* decomposition of adsorbed Al(CH₃)₂ to adsorbed Al(CH₃) and adsorbed CH₃ on the Mo(110) surface: harmonic transition-state theory on rev-vdW-DF2 (remark: this method missed its lab check on barriers; no saddle, as the path falls straight to the products) decadic logarithm of the forward rate coefficient in s⁻¹ at 200 °C 13.0, decadic logarithm of the forward rate coefficient in s⁻¹ at 300 °C 12.9, decadic logarithm of the forward rate coefficient in s⁻¹ at 400 °C 12.8, common logarithm of the rate constant of the back reaction in s⁻¹ per site, at 300 °C and unit coverages 6.8
* SiH₂I₂(ads) → SiH₂I(ads) + I(ads) on tetragonal MoSi₂(112) (Si termination, Si precoverage 16.9 nm⁻²), A = 1.24 nm²: harmonic transition-state theory on rev-vdW-DF2 (remark: this method missed its lab check on clean surfaces' barriers; the surface itself rearranges; the layer rearranges into a lower form than its reference; the layer has a lower arrangement that the search missed; counts from the reactant's rearranged layer) decadic logarithm of the forward rate coefficient in s⁻¹ at 200 °C 10.5, decadic logarithm of the forward rate coefficient in s⁻¹ at 300 °C 10.9, decadic logarithm of the forward rate coefficient in s⁻¹ at 400 °C 11.1, common logarithm of the rate constant of the back reaction in s⁻¹ per site, at 300 °C and unit coverages -1.9
* decomposition of adsorbed RuCl₂(CO)₂ to adsorbed RuCl₂(CO) and adsorbed CO on the Ru(0001) surface: harmonic transition-state theory on rev-vdW-DF2 (remark: this method missed its lab check on barriers) decadic logarithm of the forward rate coefficient in s⁻¹ at 200 °C 8.2, decadic logarithm of the forward rate coefficient in s⁻¹ at 300 °C 9.2, decadic logarithm of the forward rate coefficient in s⁻¹ at 400 °C 9.8, common logarithm of the rate constant of the back reaction in s⁻¹ per site, at 300 °C and unit coverages 11.1
* Langmuir–Hinshelwood reaction H₂O* + I* → HI* + OH* on the Si termination of IrSi(011) (axis convention b < a < c): harmonic transition-state theory on optB88-vdW//rev-vdW-DF2 (remark: the same calculation in rev-vdW-DF2 missed its lab check on barriers; a lower minimum lies just before the saddle; probably too high; no saddle, and the path may rise further) base-10 logarithm of the per-site forward rate constant in s⁻¹ at 200 °C and unit coverages 10.3, base-10 logarithm of the per-site forward rate constant in s⁻¹ at 300 °C and unit coverages 10.9, base-10 logarithm of the per-site forward rate constant in s⁻¹ at 400 °C and unit coverages 11.4
* reaction SiF* → F* + Si* on Si-terminated Mo₃Si(110): harmonic transition-state theory on r2SCAN+rVV10//rev-vdW-DF2 (remark: the same calculation in rev-vdW-DF2 missed its lab check on barriers) decadic logarithm of the forward rate coefficient in s⁻¹ at 200 °C 6.1, decadic logarithm of the forward rate coefficient in s⁻¹ at 300 °C 7.2, decadic logarithm of the forward rate coefficient in s⁻¹ at 400 °C 8.0, common logarithm of the rate constant of the back reaction in s⁻¹ per site, at 300 °C and unit coverages 6.7
* step from cyclo[C(CHCH₃)CHCHCHCH]* and O* (initial state) to cyclo[C(CHCH₂)CHCHCHCH]* and OH* (final state) on the Ni(111) facet: harmonic transition-state theory on optB88-vdW//rev-vdW-DF2 (remark: the same calculation in rev-vdW-DF2 missed its lab check on barriers) base-10 logarithm of the per-site forward rate constant in s⁻¹ at 200 °C and unit coverages 1.0, base-10 logarithm of the per-site forward rate constant in s⁻¹ at 300 °C and unit coverages 3.1, base-10 logarithm of the per-site forward rate constant in s⁻¹ at 400 °C and unit coverages 4.6, common logarithm of the rate constant of the back reaction in s⁻¹ per site, at 300 °C and unit coverages 3.7
* the reaction CH3CHO* → CH3CO* + H* on Ir(111): harmonic transition-state theory on rev-vdW-DF2 (remark: this method missed its lab check on barriers; the saddle is mainly another motion than the bond's breaking) decadic logarithm of the forward rate coefficient in s⁻¹ at 200 °C 11.6, decadic logarithm of the forward rate coefficient in s⁻¹ at 300 °C 11.8, decadic logarithm of the forward rate coefficient in s⁻¹ at 400 °C 12.0, common logarithm of the rate constant of the back reaction in s⁻¹ per site, at 300 °C and unit coverages 2.5, common logarithm of the reaction probability per molecule striking the surface from the gas at 300 °C 0.0
* the reaction BF* → B* + F* on Rh(111): harmonic transition-state theory on rev-vdW-DF2 (remark: this method missed its lab check on barriers) decadic logarithm of the forward rate coefficient in s⁻¹ at 200 °C -14.3, decadic logarithm of the forward rate coefficient in s⁻¹ at 300 °C -9.6, decadic logarithm of the forward rate coefficient in s⁻¹ at 400 °C -6.2, common logarithm of the rate constant of the back reaction in s⁻¹ per site, at 300 °C and unit coverages 7.9
* bond scission in CH₂NH* to give CH₂* and NH* on ZrSi₂(021) with Si termination (axis convention c < a < b): harmonic transition-state theory on RPBE//rev-vdW-DF2 decadic logarithm of the forward rate coefficient in s⁻¹ at 200 °C 4.0, decadic logarithm of the forward rate coefficient in s⁻¹ at 300 °C 5.7, decadic logarithm of the forward rate coefficient in s⁻¹ at 400 °C 6.9, common logarithm of the rate constant of the back reaction in s⁻¹ per site, at 300 °C and unit coverages -3.4, common logarithm of the reaction probability per molecule striking the surface from the gas at 300 °C -2.6
* reaction Ti(N(CH3)2)3(Cp)* + H* → Ti(N(CH3)2)2(Cp)* + HN(CH3)2* on Al-terminated Al3Ti(110): harmonic transition-state theory on optB88-vdW//rev-vdW-DF2 (remark: the same calculation in rev-vdW-DF2 missed its lab check on barriers; a lower path, on which other bonds change too, may exist; only an estimate, as no saddle converged) base-10 logarithm of the per-site forward rate constant in s⁻¹ at 200 °C and unit coverages -2.5, base-10 logarithm of the per-site forward rate constant in s⁻¹ at 300 °C and unit coverages 0.2, base-10 logarithm of the per-site forward rate constant in s⁻¹ at 400 °C and unit coverages 2.1, common logarithm of the rate constant of the back reaction in s⁻¹ per site, at 300 °C and unit coverages -8.7
* the reaction SiClI3* → SiClI2* + I* on Si-terminated NiSi2(111): harmonic transition-state theory on r2SCAN+rVV10//rev-vdW-DF2 (remark: the same calculation in rev-vdW-DF2 missed its lab check on barriers) decadic logarithm of the forward rate coefficient in s⁻¹ at 200 °C 8.2, decadic logarithm of the forward rate coefficient in s⁻¹ at 300 °C 9.1, decadic logarithm of the forward rate coefficient in s⁻¹ at 400 °C 9.7, common logarithm of the rate constant of the back reaction in s⁻¹ per site, at 300 °C and unit coverages -3.4, common logarithm of the reaction probability per molecule striking the surface from the gas at 300 °C -2.6
* elementary step Hf(NH₂)I* → Hf(NH)I* + H* at the Hf/N-terminated (100) surface of HfN: harmonic transition-state theory on RPBE//rev-vdW-DF2 (remark: the program warned about an electronic state; the barrier may be too low, as DFT didn't follow the whole path) decadic logarithm of the forward rate coefficient in s⁻¹ at 200 °C 5.8, decadic logarithm of the forward rate coefficient in s⁻¹ at 300 °C 7.0, decadic logarithm of the forward rate coefficient in s⁻¹ at 400 °C 7.9, common logarithm of the rate constant of the back reaction in s⁻¹ per site, at 300 °C and unit coverages 1.5
* the reaction SiI* → I* + Si* on Ni/Si-terminated NiSi(111): harmonic transition-state theory on optB88-vdW//rev-vdW-DF2 (remark: the same calculation in rev-vdW-DF2 missed its lab check on barriers) decadic logarithm of the forward rate coefficient in s⁻¹ at 200 °C 8.8, decadic logarithm of the forward rate coefficient in s⁻¹ at 300 °C 9.5, decadic logarithm of the forward rate coefficient in s⁻¹ at 400 °C 9.9, common logarithm of the rate constant of the back reaction in s⁻¹ per site, at 300 °C and unit coverages 6.3
* reaction MoCp2(NH)* + H* → MoCp(NH)* + CpH* on Mo/N-terminated β-Mo2N(001): harmonic transition-state theory on RPBE//rev-vdW-DF2 (remark: the program warned about an electronic state; a lower path, on which other bonds change too, may exist) base-10 logarithm of the per-site forward rate constant in s⁻¹ at 200 °C and unit coverages -0.5, base-10 logarithm of the per-site forward rate constant in s⁻¹ at 300 °C and unit coverages 2.1, base-10 logarithm of the per-site forward rate constant in s⁻¹ at 400 °C and unit coverages 3.9
* reaction Ti(CH3CH(CH3)OH)(CH3CH(CH3)O)3(NH2)* → Ti(CH3CH(CH3)O)3(NH2)* + CH3CH(CH3)OH* on N/Ti-terminated TiN(100): harmonic transition-state theory on r2SCAN+rVV10//rev-vdW-DF2 (remark: the same calculation in rev-vdW-DF2 missed its lab check on barriers) decadic logarithm of the forward rate coefficient in s⁻¹ at 200 °C 5.9, decadic logarithm of the forward rate coefficient in s⁻¹ at 300 °C 7.3, decadic logarithm of the forward rate coefficient in s⁻¹ at 400 °C 8.3, common logarithm of the rate constant of the back reaction in s⁻¹ per site, at 300 °C and unit coverages 3.8
* SiCl₂N(C(CH₃)(NCH(CH₃)₂))(CH(CH₃)₂)* → iPr-amd* + SiCl₂* on the Co/Si-terminated CoSi(100) surface, iPr-amd: N,N'-diisopropylacetamidinate: harmonic transition-state theory on optB88-vdW//rev-vdW-DF2 (remark: the same calculation in rev-vdW-DF2 missed its lab check on barriers) decadic logarithm of the forward rate coefficient in s⁻¹ at 200 °C 11.3, decadic logarithm of the forward rate coefficient in s⁻¹ at 300 °C 11.7, decadic logarithm of the forward rate coefficient in s⁻¹ at 400 °C 11.9, common logarithm of the rate constant of the back reaction in s⁻¹ per site, at 300 °C and unit coverages 10.1
* *AlBrI₃ → *AlI₃ + *Br on Al₃Ta(110) (Al-terminated): harmonic transition-state theory on rev-vdW-DF2 (remark: this method missed its lab check on barriers; a bond is so stretched that an adsorbate may be little more than its pieces) decadic logarithm of the forward rate coefficient in s⁻¹ at 200 °C 11.6, decadic logarithm of the forward rate coefficient in s⁻¹ at 300 °C 11.7, decadic logarithm of the forward rate coefficient in s⁻¹ at 400 °C 11.8
* the reaction Al(C2H5)2(Cp)* → Al(C2H5)2* + (Cp)* on Al-terminated RuAl(100): harmonic transition-state theory on optB88-vdW//rev-vdW-DF2 (remark: the same calculation in rev-vdW-DF2 missed its lab check on barriers) decadic logarithm of the forward rate coefficient in s⁻¹ at 200 °C 8.3, decadic logarithm of the forward rate coefficient in s⁻¹ at 300 °C 9.2, decadic logarithm of the forward rate coefficient in s⁻¹ at 400 °C 9.9, common logarithm of the rate constant of the back reaction in s⁻¹ per site, at 300 °C and unit coverages 9.2, common logarithm of the reaction probability per molecule striking the surface from the gas at 300 °C 0.0
* *CHNH₂ → *CNH₂ + *H on NbSi₂(101̄2) (Si-terminated): harmonic transition-state theory on rev-vdW-DF2 (remark: this method missed its lab check on barriers; the surface itself rearranges) decadic logarithm of the forward rate coefficient in s⁻¹ at 200 °C 6.6, decadic logarithm of the forward rate coefficient in s⁻¹ at 300 °C 7.8, decadic logarithm of the forward rate coefficient in s⁻¹ at 400 °C 8.6, common logarithm of the rate constant of the back reaction in s⁻¹ per site, at 300 °C and unit coverages 6.3
* the reaction SiH2CH3* → SiHCH3* + H* on Ru/Si-terminated CsCl-type RuSi(110): harmonic transition-state theory on optB88-vdW//rev-vdW-DF2 (remark: the same calculation in rev-vdW-DF2 missed its lab check on barriers) decadic logarithm of the forward rate coefficient in s⁻¹ at 200 °C 7.0, decadic logarithm of the forward rate coefficient in s⁻¹ at 300 °C 8.1, decadic logarithm of the forward rate coefficient in s⁻¹ at 400 °C 9.0, common logarithm of the rate constant of the back reaction in s⁻¹ per site, at 300 °C and unit coverages 10.1
* the reaction AlH(hfac)* → Al(hfac)* + H* on Al-terminated θ-CuAl2(001), hfac: hexafluoroacetylacetonate: harmonic transition-state theory on rev-vdW-DF2 (remark: this method missed its lab check on barriers; the saddle has no imaginary mode on a rigid slab) decadic logarithm of the forward rate coefficient in s⁻¹ at 200 °C 2.4, decadic logarithm of the forward rate coefficient in s⁻¹ at 300 °C 4.3, decadic logarithm of the forward rate coefficient in s⁻¹ at 400 °C 5.6, common logarithm of the rate constant of the back reaction in s⁻¹ per site, at 300 °C and unit coverages 10.0
* the reaction IrF* → Ir* + F* on Al/Ir-terminated IrAl(110): harmonic transition-state theory on optB88-vdW//rev-vdW-DF2 (remark: the same calculation in rev-vdW-DF2 missed its lab check on barriers) decadic logarithm of the forward rate coefficient in s⁻¹ at 200 °C 2.0, decadic logarithm of the forward rate coefficient in s⁻¹ at 300 °C 3.9, decadic logarithm of the forward rate coefficient in s⁻¹ at 400 °C 5.2, common logarithm of the rate constant of the back reaction in s⁻¹ per site, at 300 °C and unit coverages 4.1
* elementary step CH₃NH* → CH₂NH* + H* over the silicon-terminated (021) facet of C49-phase TiSi₂ (axis convention a < c < b): harmonic transition-state theory on r2SCAN+rVV10//rev-vdW-DF2 (remark: the same calculation in rev-vdW-DF2 missed its lab check on barriers) decadic logarithm of the forward rate coefficient in s⁻¹ at 200 °C -2.5, decadic logarithm of the forward rate coefficient in s⁻¹ at 300 °C 0.1, decadic logarithm of the forward rate coefficient in s⁻¹ at 400 °C 2.0
* H transfer from adsorbed HCOOH to adsorbed acac, giving Hacac* + HCOO*, on Co(0001), Hacac: acetylacetone (enol), acac: acetylacetonate: harmonic transition-state theory on optB88-vdW//rev-vdW-DF2 (remark: the same calculation in rev-vdW-DF2 missed its lab check on barriers) base-10 logarithm of the per-site forward rate constant in s⁻¹ at 200 °C and unit coverages 7.9, base-10 logarithm of the per-site forward rate constant in s⁻¹ at 300 °C and unit coverages 8.6, base-10 logarithm of the per-site forward rate constant in s⁻¹ at 400 °C and unit coverages 9.2, common logarithm of the rate constant of the back reaction in s⁻¹ per site, at 300 °C and unit coverages 7.6
* reaction N2* → 2 N* on Al-terminated γ-TiAl(110): harmonic transition-state theory on r2SCAN+rVV10//rev-vdW-DF2 (remark: the same calculation in rev-vdW-DF2 missed its lab check on barriers; the slab's lower magnetic state isn't used) decadic logarithm of the forward rate coefficient in s⁻¹ at 200 °C 9.3, decadic logarithm of the forward rate coefficient in s⁻¹ at 300 °C 10.0, decadic logarithm of the forward rate coefficient in s⁻¹ at 400 °C 10.4, common logarithm of the rate constant of the back reaction in s⁻¹ per site, at 300 °C and unit coverages -18.6, common logarithm of the reaction probability per molecule striking the surface from the gas at 300 °C 0.0
* the reaction CHCHCC* → CCHCC* + H* on Al/Co-terminated CoAl(110): harmonic transition-state theory on rev-vdW-DF2 (remark: this method missed its lab check on barriers) decadic logarithm of the forward rate coefficient in s⁻¹ at 200 °C 9.1, decadic logarithm of the forward rate coefficient in s⁻¹ at 300 °C 9.9, decadic logarithm of the forward rate coefficient in s⁻¹ at 400 °C 10.5, common logarithm of the rate constant of the back reaction in s⁻¹ per site, at 300 °C and unit coverages 6.9
* *SiH₂OH → *SiHOH + *H on Mo₅Si₃(110) (Si-terminated): harmonic transition-state theory on optB88-vdW//rev-vdW-DF2 (remark: the same calculation in rev-vdW-DF2 missed its lab check on barriers) decadic logarithm of the forward rate coefficient in s⁻¹ at 200 °C 6.6, decadic logarithm of the forward rate coefficient in s⁻¹ at 300 °C 7.7, decadic logarithm of the forward rate coefficient in s⁻¹ at 400 °C 8.5, common logarithm of the rate constant of the back reaction in s⁻¹ per site, at 300 °C and unit coverages 7.1
* loss of N(CH₃)₃ from surface-bound AlH₃(N(CH₃)₃), giving AlH₃* + N(CH₃)₃*, on Al/Sc-terminated Al₃Sc(111): harmonic transition-state theory on rev-vdW-DF2 (remark: this method missed its lab check on barriers; it probably has a faster way to split) decadic logarithm of the forward rate coefficient in s⁻¹ at 200 °C 7.0, decadic logarithm of the forward rate coefficient in s⁻¹ at 300 °C 8.2, decadic logarithm of the forward rate coefficient in s⁻¹ at 400 °C 9.0, common logarithm of the rate constant of the back reaction in s⁻¹ per site, at 300 °C and unit coverages 7.0, common logarithm of the reaction probability per molecule striking the surface from the gas at 300 °C 0.0
* CH₃CCH(a) → CH₃C(a) + CH(a), RhAl(110), Al/Rh termination: harmonic transition-state theory on RPBE//rev-vdW-DF2 decadic logarithm of the forward rate coefficient in s⁻¹ at 200 °C -7.9, decadic logarithm of the forward rate coefficient in s⁻¹ at 300 °C -4.3, decadic logarithm of the forward rate coefficient in s⁻¹ at 400 °C -1.7, common logarithm of the rate constant of the back reaction in s⁻¹ per site, at 300 °C and unit coverages 6.8, common logarithm of the reaction probability per molecule striking the surface from the gas at 300 °C -9.5
* the reaction Al(C2H5)2F* → Al(C2H5)2* + F* on Al/Ni-terminated NiAl(110): harmonic transition-state theory on r2SCAN+rVV10//rev-vdW-DF2 (remark: the same calculation in rev-vdW-DF2 missed its lab check on barriers) decadic logarithm of the forward rate coefficient in s⁻¹ at 200 °C 7.3, decadic logarithm of the forward rate coefficient in s⁻¹ at 300 °C 8.3, decadic logarithm of the forward rate coefficient in s⁻¹ at 400 °C 9.1, common logarithm of the rate constant of the back reaction in s⁻¹ per site, at 300 °C and unit coverages 12.7, common logarithm of the reaction probability per molecule striking the surface from the gas at 300 °C 0.0
* the reaction cyclo[C(CH3)(SiH3)CHCHCHCH]* → (MeCp)* + SiH3* on Si-terminated PtSi(011) (axes b < a < c): harmonic transition-state theory on RPBE//rev-vdW-DF2 decadic logarithm of the forward rate coefficient in s⁻¹ at 200 °C 0.8, decadic logarithm of the forward rate coefficient in s⁻¹ at 300 °C 2.8, decadic logarithm of the forward rate coefficient in s⁻¹ at 400 °C 4.2, common logarithm of the rate constant of the back reaction in s⁻¹ per site, at 300 °C and unit coverages -6.1, common logarithm of the reaction probability per molecule striking the surface from the gas at 300 °C -12.4
* step from cyclo[CCHCH(O)CH₂CH₂CH]* and O* (initial state) to cyclo[CCCH₂CH₂CH(O)CH]* and OH* (final state) on the W(110) facet: harmonic transition-state theory on RPBE//rev-vdW-DF2 base-10 logarithm of the per-site forward rate constant in s⁻¹ at 200 °C and unit coverages 2.1, base-10 logarithm of the per-site forward rate constant in s⁻¹ at 300 °C and unit coverages 4.1, base-10 logarithm of the per-site forward rate constant in s⁻¹ at 400 °C and unit coverages 5.5, common logarithm of the rate constant of the back reaction in s⁻¹ per site, at 300 °C and unit coverages 7.4